Cs2AgAuO2 (Fmmm) by PBE+D3(BJ) → mixing energy relative to CsAuO and CsAgO in the I4/mmm structure -8.033 meV per atom